Calculated properties

formula  space group  case  theory  result
ordered Cd0.4Hg0.6S0.6Se0.4  Imm2  under biaxial strain of -1.2% in the (001) plane  PET-OMat-S (machine-learned potential)  softest optical mode frequency at q = 0 (negative if unstable) 22.23 cm⁻¹
IrN2  Pnnm  -  PBEsol  softest optical mode frequency at q = 0 (negative if unstable) 172.5 cm⁻¹
orthorhombic cesium lead bromide  -  -  PBEsol  softest optical mode frequency at q = 0 (negative if unstable) 18.69 cm⁻¹; mean clamped-ion dielectric constant 4.087; mean long-wavelength refractive index 2.022
BaAl2Sn2  I4/mmm  -  rev-vdW-DF2  softest optical mode frequency at q = 0 (negative if unstable) 47.85 cm⁻¹